Computed values

- N substituting for O, with F added, near the a-SiO2/a-InGaZnO4 interface, at a depth of 3.0 Å in amorphous InGaZnO4 from interface 1: HSE06 (remark: one site in one model; its depth differs with its charge; not checked against measurements) binding energy (positive if bound) relative to a free F atom (charge -1 before and after) 2.11 eV